KReO$_4$ (P2$_1$/m) by DFT-r2SCAN -> net spin moment 0.00 μ_B/atom
Na$_3$NO$_4$ (Cm) by DFT-r2SCAN -> static k value 9.3
TaPt2Cu (I4/mmm) by DFT-PBE -> net spin moment 0.00 μ_B/atom
LiCaAg (Pnma), wavelength: 350, thickness: 10 by DFT-PBEsol -> CIELAB a* -1, b* 10, chroma in the L*a*b* color space 10, flat-surface absorptance averaged over the solar spectrum 24 %, visible light transmittance of a film 10 nm thick 53 %, energy width of the hyperbolic regime 0.00 eV
BaAu$_2$Ga$_2$ (I4/mmm) by DFT-r2SCAN -> flat-surface absorptance averaged over the solar spectrum 36 %, plasmonic quality factor −ε$_1$/ε$_2$ at 633 nm 0.28, optical reflectivity at a wavelength of 633 nm 64 %, visible light transmittance of a film 10 nm thick 24 %, 633 nm reflectivity contrast between light polarizations 9 points, ratio of the second-largest to the largest principal plasma energy 1
CsBa$_2$LuS$_4$ (Cmmm) by r²SCAN+rVV10 -> density 4.91 g/cm³, E$_{hull}$ (compound itself excluded from the hull) 47 meV per atom, cohesive energy 5.01 eV/atom
CaZnN (P4/nmm) by DFT-r2SCAN -> density 4.23 g/cm³, E$_{hull}$ (compound itself excluded from the hull) 137 meV per atom, D(E$_F$) 0.37 per eV per atom
Li2UF6 (P31m) by DFT-HSE06 -> calculated E$_g$^dir 3.55 eV, density 5.99 g/cm³
TiTcAl6 (Cmmm) by DFT-r2SCAN -> net spin moment 0.05 μ_B/atom
LiInGeTe$_4$ (I$\bar{4}$) by r²SCAN+rVV10 -> volume per atom 33.7 Å³/atom
layered LiRhO$_2$ (R$\bar{3}$m) by DFT-r2SCAN -> density 6.27 g/cm³, E$_{hull}$ (compound itself excluded from the hull) -15 meV per atom, cohesive energy 4.60 eV/atom
Hf$_4$C$_3$N (Pm$\bar{3}$m) by phonons alone in PBEsol, at 300 K -> electron mean free path at 300 K 12.8 nm